DFT results

Q: What does r2SCAN+rVV10//rev-vdW-DF2 give for SiI₃ adsorbed on the Cu(111) surface (remark: the same calculation in rev-vdW-DF2 missed its lab check; some starts fell apart, so it may be short-lived)?
A: The formation energy (against HI(g), SiH4(g) and H2(g)) is -4.09 eV.

Task: estimate the HSE06 on r2SCAN geometries result for an O atom (bonded to 4 Zn; 2.42 Å from the defect) at an O vacancy (charge +2; the missing O was bonded to 4 Zn; nearest metals Zn at 1.9 Å, Zn at 2.4 Å, Zn at 2.7 Å, Zn at 2.8 Å and Ga at 3.1 Å) in amorphous GaZnO_x (Ga/Zn = 1/5) (remark: such values missed their lab check; a learned potential made the glass; includes a lasting rearrangement of the glass).
Answer: quadrupole coupling C_Q of ¹⁷O -1.84 MHz

Q: What does DFT (LDA) give for polar o-ZrO₂ with 6.25% of the cations replaced by Fe and 1.56% of the O sites left vacant as compensation (no applied stress, one quasirandom Zr₃₀Fe₂O₆₃ supercell, single-domain homogeneous reversal by way of the T phase (P4_2/nmc)) (remark: not checked against measurements)?
A: The switching barrier is 35.0 meV per formula unit, the energy of the reversed state relative to the start, with the dopants left in place is 26.4 meV per formula unit and the spontaneous polarization (half the charge switched along c) is 50.2 μC/cm².

Task: estimate the ωB97X-D3(BJ) result for the gas-phase oxidative addition WCp2 + Si2H6 → W(SiH3)2Cp2.
Answer: Hirshfeld charge on the W in the product 0.12 e

Q: What does LAK on r2SCAN geometries give for an In atom (bonded to 7 O; 3.96 Å from the defect) at an O vacancy (charge 0; the missing O was bonded to 1 In and 2 Ga; nearest metals Ga at 1.4 Å, Ga at 1.6 Å, In at 2.6 Å, In at 3.8 Å and In at 3.9 Å) in amorphous InGaO_x (In/Ga = 1/1) (remark: such values missed their lab check, which had only other elements; a learned potential made the glass)?
A: The quadrupole coupling C_Q of ¹¹⁵In is 238 MHz.

Task: estimate the rev-vdW-DF2 result for CN on Ni(111) (cell cross-section 0.85 nm^2) (remark: the surface itself rearranges).
Answer: work function (5.9 per nm²) 6.42 eV, mean Bader charge per adsorbate (5.9 per nm²) -0.68 e, work function (7.1 per nm²) 7.12 eV and mean Bader charge per adsorbate (7.1 per nm²) -0.62 e

Q: What does HSE06 on r2SCAN geometries give for β-Ga2O3 (C2/m) with Sc on 4.17% of the Ga sites (1.6×10²¹ cm⁻³) (periodic array of neutral dopants, site beside 6 O, at the undoped r2SCAN lattice, site symmetry m, no spin-orbit coupling) (remark: not checked against measurements)?
A: The dopant scattering potential for electrons (rms matrix element times cell volume, between states 0.67 Å⁻¹ apart and 1.21 eV from the band edge) is 46 eV Å³.

Q: What does r2SCAN on r2SCAN+rVV10 geometries give for a C atom (in C3H5O2; bonded to 2 O and C) of reacted EtCOOH (split into C3H5O2 (on Al) and H (on O)) on clean α-Al₂O₃(0001) surface (coverage 0.73 × 10¹⁴ cm⁻²) (remark: other products may be lower)?
A: The Bader charge of C (ground state) is 1.65 e.

Task: estimate the vdW-DF2 result for F₂ on unpassivated, bare Mo(110) (coverage 0.89 per nm², reacted: split into 2 × F (on Mo), 1 F-F bond opened).
Answer: shortest bond from adsorbate F to surface Mo 2.18 Å

Task: estimate the transition-state theory on rev-vdW-DF2//r2SCAN+rVV10 result for tetrakis(tert-butoxo)hafnium adsorbed on a full inhibitor layer of bis(dimethylamino)dimethylsilane (bound by SiMe2(NMe2)2 + H* → SiC4H12N* + C2H7N; 1.7 per nm²) on a-HfO₂ with a surface OH coverage of 6.7 per nm² (simulation cell cross-section 1.19 nm²) (remark: not checked against measurements; crowded by its periodic images; one patch of a glass that a learned potential made; with estimated vibrations).
Answer: Arrhenius activation energy of molecular desorption (250 °C) 0.81 eV, log10 of the rate constant of molecular desorption in s⁻¹ (150 °C) 11.1 and log10 of the rate constant of molecular desorption in s⁻¹ (250 °C) 13.0

Q: What does r2SCAN+rVV10 give for the ligand transfer F* + CCl4 → Cl* + CFCl3, which hands Cl to a top Zn atom (originally bonded to 4 F and 1 O) on fluorinated wurtzite ZnO (10-10) surface with an F coverage of 11.9 nm⁻² (1.34 nm^2 surface supercell) (remark: not checked against measurements; the product has a lower form; the surface is metastable, as it has a lower form)?
A: The reaction energy (from the separated reactants to the separated products) is -0.05 eV and the desorption energy of the gaseous product is 0.65 eV.

Q: What does transition-state theory on rev-vdW-DF2//r2SCAN+rVV10 (no better than guessing on published processes) give for the initial uptake of bis(ethylcyclopentadienyl)ruthenium after the inhibitor butyltrihydroxysilane (100 Pa; a layer with a one-molecule gap in each cell wherever it stays) on clean TiN(100) slab versus an a-Si₃N₄ slab with mixed termination (4.3 NH₂ + 4.3 NH per nm²) (gas-phase precursor at a pressure of 10 Pa) (remark: this method missed its lab check on sticking probabilities; first steps on ideal surfaces, not a film's selectivity; one patch of a glass that a learned potential made; the slab has a lower form; this approach missed its lab check on selectivity; uptake on Si3N4 may be too high; uptake on TiN(100) may be too low)?
A: The log10 of the uptake rate on TiN(100) over that on Si3N4 (250 °C) is -41.2 and the log10 of the uptake rate on TiN(100) over that on Si3N4 (350 °C) is -35.3.